Calculated properties

| formula | case | method | remark | result |
|---|---|---|---|---|
| dissociation of adsorbed SiF2I into SiF2* and I* on Si-terminated Mo3Si(110) | - | optB88-vdW//rev-vdW-DF2 | the same calculation in rev-vdW-DF2 missed its lab check | activation barrier from the adsorbed reactant 0.25 eV |
| SiMe2(NMe2)2 adsorbed on bare monoclinic ZrO2(-111) | coverage 0.75 per nm², intact | r2SCAN+rVV10 | not checked against measurements | adsorption energy (negative if bound) -1.83 eV |
| the reaction CHOH* → COH* + H* on Ni-terminated δ-Ni2Si(100) (axes b < a < c) | - | harmonic transition-state theory on optB88-vdW//rev-vdW-DF2 | the same calculation in rev-vdW-DF2 missed its lab check on barriers | log10 of the forward rate constant in s⁻¹ (200 °C) 5.6; log10 of the forward rate constant in s⁻¹ (300 °C) 7.0; log10 of the forward rate constant in s⁻¹ (400 °C) 8.0; log10 of the backward rate constant in s⁻¹ (300 °C, per site at unit coverages) 9.5 |
| Si solute atom at the Σ9 (221) symmetric tilt grain boundary about the [1-10] axis in body-centred cubic Mo | one solute atom per 0.89 nm² | RPBE | only its sign in r2SCAN was checked against measurements | Rice-Wang change in the work of separation per solute atom (negative if embrittling) (solute at its most stable site on either fracture surface) -0.05 eV |
| Ta_W with an adjacent Se vacancy in freestanding single-layer 2H-WSe2 | - | DFT-HSE06 | such sites, shapes and spins missed their lab check | net spin moment (charge +1) 0.0 μB; distance from the Ta atom to its nearest neighbour, Se (charge +1) 2.53 Å; Bader charge of the Ta atom (charge +1) 1.49 e; net spin moment (charge 0) 1 μB; distance from the Ta atom to its nearest neighbour, Se (charge 0) 2.54 Å; Bader charge of the Ta atom (charge 0) 1.50 e |
| chlorine incorporated in place of oxygen in an amorphous oxide of In, Ga and Zn in the atomic ratio 1:1:4 | at an O site originally bonded to Zn at 1.91 Å, Zn at 1.92 Å, In at 2.08 Å, Fermi level at the conduction band minimum, against ½Cl2 and ½O2 | DFT-r2SCAN | a learned potential made the glass; not checked against measurements; one site in one model; includes a lasting rearrangement of the glass | formation energy (charge -1) 2.13 eV |
| tetragonal rutile SnO2 | Ag substitutional on Sn, in its lowest form at each charge | DD-r2SCAN | the supercell may bias an open shell's anisotropy; not checked against measurements | slope of the formation energy with tensile biaxial strain in the (001) plane (charge 0) 59 meV/%; slope of the formation energy with tensile strain under uniaxial stress along [100] (charge 0) 12 meV/% |
| beta-Si3N4 | B substitutional on Si, charge 0, spin 1/2, about Cs symmetry, nucleus: N with 1 B at 1.58 Å and 2 Si at 1.73 Å, 2.64 Å from the atom with the most spin, mean of 2 alike | DFT-HSE06 | - | principal ¹⁴N hyperfine value (smallest in size) 0.84 MHz; principal ¹⁴N hyperfine value (middle in size) 0.92 MHz; principal ¹⁴N hyperfine value (largest in size) 4.73 MHz; core-polarization part of the isotropic ¹⁴N hyperfine coupling -1.09 MHz |